DD-PBE0 on HSE06 geometries run on wurtzite aluminum nitride in P6_3mc, Zr-Hf pair (Zr_{Al}–Hf_{Al}), charge -1, spin 1/2, about Cs symmetry, nucleus: Al with 4 N at 1.88 to 1.90 Å, 5.41 Å from the atom with the most spin, mean of 2 alike (remark: the isotropic part lacks core polarization) finished: isotropic ²⁷Al hyperfine coupling a = 8.01 MHz, axial ²⁷Al hyperfine coupling b (A∥ = a + 2b) = 0.49 MHz
r2SCAN on HSE06 geometries run on alpha-alumina, Re replacing Al (Re_{Al}), charge -1, spin 1/2, about C1 symmetry, nucleus: Al with 6 O at 1.85 to 2.00 Å, 3.55 Å from the atom with the most spin (remark: the isotropic part lacks core polarization) finished: isotropic ²⁷Al hyperfine coupling a = 18.4 MHz, axial ²⁷Al hyperfine coupling b (A∥ = a + 2b) = 1.30 MHz